Computed values

Task: estimate the DFT-r2SCAN result for L12 Rh3Ta (Pm-3m).
Answer: elastic constant C44 202.8 GPa, Poisson's ratio (Hill average) 0.259, longitudinal speed of sound in a polycrystal 5.987 km/s, transverse speed of sound in a polycrystal 3.413 km/s and elastic Debye temperature 463.9 K

Task: estimate the PET-OMat-S (machine-learned potential) result for C2Mg2MnNi4Rh (I4/mmm) (remark: not the ground state).
Answer: elastic constant C44 75.04 GPa

Task: estimate the DFT-PBE result for ordered In0.5Ga0.5Sb (P3m1) (remark: doubtful).
Answer: elastic constant C44 18.58 GPa, Poisson's ratio (Hill average) 0.261, Vickers hardness (empirical estimate) 3.398 GPa, longitudinal speed of sound in a polycrystal 3.606 km/s, transverse speed of sound in a polycrystal 2.052 km/s and elastic Debye temperature 211.2 K

Q: What does PET-OMat-S (machine-learned potential) give for Ca2MnO6Ti (P4/mmm) (remark: not the ground state)?
A: The elastic constant C44 is 92.23 GPa.